{"formula": "the aqueous conversion of [RuF(OH)3(H2O)2] (octahedral, triplet) to [RuF(OH)3(H2O)] (trigonal bipyramidal, singlet)", "case": "balanced by liquid water", "xc": "PBE0-D3(BJ)/SMD//B3LYP-D4 with no outer waters", "remark": "not checked against measurements", "standard Gibbs energy change at 25 °C [kJ/mol]": 7.0}
{"formula": "gaseous W(CO)4(CNMe)", "case": "name: tetracarbonyl(methyl isocyanide)tungsten", "xc": "ωB97M-V//ωB97X-D3(BJ)", "remark": "not checked against measurements; far from the other functionals", "vertical ionization energy [eV]": 7.23, "AIE [eV]": 7.04}
{"formula": "Si(100)-2×1 surface saturated with H–Si–Si–OH dimers, all oriented the same way within a row", "case": "reacted CO (inserted into a surface Si-Si bond), surface concentration Γ = 0.85 nm⁻²", "xc": "r2SCAN on r2SCAN+rVV10 geometries", "remark": "other products may be lower", "change in the vacuum energy level from the adsorbate-free to the adsorbate-covered surface [eV]": 0.34}
{"formula": "non-crystalline HfO2 carrying 6.7 OH per nm² of surface", "case": "intact adsorbed MoF6, surface concentration Γ = 0.84 nm⁻²", "xc": "r2SCAN on r2SCAN+rVV10 geometries", "remark": "one small patch, and a learned potential made the glass; partly dissociated, with a bond stretched by over 18%; a bond of the surface opens", "change in the vacuum energy level from the adsorbate-free to the adsorbate-covered surface [eV]": 0.84}
{"formula": "clean (0001) facet of Ru", "case": "reaction Mo(MeCp)(CO)2(NO) → Mo(MeCp)(CO)(NO)* + CO* (Mo(MeCp)(CO)2(NO) = dicarbonyl(methylcyclopentadienyl)(nitrosyl)molybdenum), 1.01 nm² slab cell, gas phase at 10 Pa", "xc": "transition-state theory on optB88-vdW//r2SCAN+rVV10", "remark": "r2SCAN+rVV10 missed its lab check on sticking probabilities; a structure isn't fully relaxed", "common logarithm of the net per-site reaction rate in s⁻¹ at 150 °C, competition from other reactions ignored": 4.2, "common logarithm of the net per-site reaction rate in s⁻¹ at 250 °C, competition from other reactions ignored": 4.2, "common logarithm of the net per-site reaction rate in s⁻¹ at 350 °C, competition from other reactions ignored": 4.1, "common logarithm of the net per-site reaction rate in s⁻¹ at 450 °C, competition from other reactions ignored": 4.0}
{"formula": "InGaZnO4 (amorphous, low density, 5.24 g/cm³)", "case": "O atom (bonded to 1 In and 2 Zn; to 1 In and 3 Zn without the defect; 3.91 Å from the defect) at interstitial H (charge +1; as a hydroxyl; nearest metals Zn at 2.4 Å, Zn at 2.4 Å, In at 2.7 Å, In at 2.7 Å and In at 2.7 Å)", "xc": "HSE06 on r2SCAN geometries", "remark": "such values missed their lab check; a learned potential made the glass", "¹⁷O NMR quadrupolar coupling parameter C_Q [MHz]": 4.36}
{"formula": "alpha-aluminum(III) oxide", "case": "Au on the Al site (AuAl), defect charge -2, Au in a relaxed off-site position, scattering by free carriers excluded, 1e20 defects per cm³, mean over crystal directions", "xc": "PBEsol (partly with r2SCAN force constants) + T-matrix and Boltzmann transport", "remark": "the same calculation in r2SCAN missed its lab check on dopants that give free carriers; the defect's scattering is probably a little low", "κL at 200 K [W/m·K]": 32.8, "κL at 400 K [W/m·K]": 17.9, "κL at 600 K [W/m·K]": 12.7}
{"formula": "carbon interstitial (C_i) in the vicinity of the SiO2–4H-SiC(11-20) interface", "case": "in amorphous SiO2, 2.2 Å from interface 1, coordinated by 1 O and 1 Si in charge state +2 and by 1 O and 2 Si in charge state -2", "xc": "HISS", "remark": "one site in one model; includes a wider rearrangement of the stack; the defect moves or rebonds away from this site; the same calculation in HSE06 missed its lab check", "+2/+1 trap level above the valence band edge of 4H-SiC [eV]": 0.01}
{"formula": "atomic oxygen incorporated interstitially just below the (111)-oriented Ir surface", "case": "O coverage of 1.7 atoms/nm², most favorable site at most 2.15 Å beneath the surface", "xc": "BEEF-vdW on rescaled rev-vdW-DF2 geometries", "remark": "the same calculation in rev-vdW-DF2 missed its lab check on pure metals", "E_abs (O reference: H2O(g) − H2(g), exothermic if < 0) [eV]": 3.51, "energy with respect to surface-adsorbed O [eV]": 2.89}
{"formula": "hydroxylated (-111) surface of monoclinic ZrO2 with 4.5 bridging OH groups per nm²", "case": "C atom (in C2F3O2; bonded to 3 F and C) of the adsorbed product of the step OH* + CF3COOH → O2CCF3* + H2O, surface concentration Γ = 0.75 nm⁻²", "xc": "HSE06 ΔSCF on r2SCAN+rVV10 geometries", "remark": "its lab check passed, but had no case like this; the product may have lower forms", "C 1s binding energy (referenced to the vacuum level of the adsorbate-free surface, calibrated to one measured line) [eV]": 297.61}
{"formula": "CHCHO(ads) → HCO(ads) + CH(ads) on Rh(111)", "xc": "r2SCAN+rVV10//rev-vdW-DF2", "remark": "not checked against measurements; the slab's lower magnetic state isn't used", "ΔEr (each adsorbed species calculated separately) [eV]": -0.43}
{"formula": "water-solvated [Cu(CH2N5)(OH)(H2O)3] complex", "case": "square pyramidal, doublet, ligand bound by 1 ring N; ligand, in any protonation state: 5-aminotetrazolate", "xc": "B3LYP-D4/C-PCM with no outer waters", "Cu–N(ring) distance [Å]": 1.976, "bond distance between copper and the hydroxyl oxygen [Å]": 1.878, "shortest Cu–Ow bond distance [Å]": 2.106, "greatest copper–oxygen bond length to an aqua ligand [Å]": 2.315}
{"formula": "bixbyite diindium trioxide", "sg": "Ia-3", "case": "P on the In site (PIn), charge +2, on the In site with 6 O at 2.13 to 2.23 Å, atom: In with 6 O at 2.08 to 2.60 Å, 3.8 Å from the defect", "xc": "r²SCAN", "QTAIM atomic charge of In in the ground state [e]": 1.91, "Bader charge difference Δq of In (defective minus pristine crystal) [e]": -0.02}
{"formula": "clean (111) facet of Cu", "case": "HfCl4 adsorbed on a full inhibitor layer of hexafluoroacetylacetone (enol) (bound by Hhfac → C5HO2F6* + ½ H2; 2.7 per nm²), less one molecule per cell,, 1.48 nm² supercell", "xc": "r2SCAN+rVV10", "remark": "not checked against measurements", "adsorption energy for molecular (undissociated) adsorption, negative if favorable [eV]": -1.24}
{"formula": "amorphous 1:1:2 indium-gallium-zinc oxide", "case": "O atom (bonded to 1 In and 3 Zn; 2.55 Å from the defect) at an O vacancy holding two H (charge 0; as two H on metals; the missing O was bonded to 2 In and 2 Zn; nearest metals Zn at 2.1 Å, Zn at 2.2 Å, In at 2.2 Å, In at 2.5 Å and Zn at 3.5 Å)", "xc": "LAK on r2SCAN geometries", "remark": "such values missed their lab check; a learned potential made the glass", "¹⁷O NMR quadrupolar coupling parameter C_Q [MHz]": 0.73}
{"formula": "isolated Ni⁰–In⁰ atom pair", "case": "lowest-energy spin-unrestricted solution found", "xc": "scalar-relativistic r2SCAN", "number of excess majority-spin electrons at a distance of 1.3 Å": 1, "number of excess majority-spin electrons at a distance of 1.4 Å": 1, "number of excess majority-spin electrons at a distance of 1.5 Å": 1, "number of excess majority-spin electrons at a distance of 1.6 Å": 1, "number of excess majority-spin electrons at a distance of 1.8 Å": 1, "number of excess majority-spin electrons at a distance of 2 Å": 1}